Calculations on an O vacancy decorated with H and F near the interface of amorphous HfO2 on amorphous SiO2 (1.2 Å from interface 1 on the amorphous HfO2 side) with DFT (r2SCAN) (remark: one site in one model; shallow levels aren't counted) yield a stable charge state at the a-HfO2 VBM of 2 e and a charge state of lowest formation energy at the conduction band minimum of amorphous HfO2 of 0.00 e.